Within r2SCAN+U, LiNiMnF₆ (#102) is found to have a volume of 11.0 Å³ per atom.
Within r2SCAN meta-GGA, HfZrFe₄ (#216) is found to have an energy of formation of -0.23 eV per atom.
UMnCN (#62) was studied in r2SCAN+rVV10, where its energy of formation equals -0.76 eV per atom.
AuSnF₈ (#9) was studied in r2SCAN meta-GGA, where its energy of formation equals -1.78 eV per atom.